First-principles data

Q: What does r2SCAN+rVV10 give for GdScO3 crystallized in a perovskite lattice (P21/c phase, (111) film, biaxial strain of -2%) (remark: not checked against measurements)?
A: The mean bond length of Gd is 2.355 Å, the shortest bond of Gd is 2.237 Å, the effective coordination number of Gd is 6.1, the largest displacement of Gd from its ideal site is 0.36 Å, the mean bond length of Sc is 2.083 Å and the shortest bond of Sc is 2.068 Å.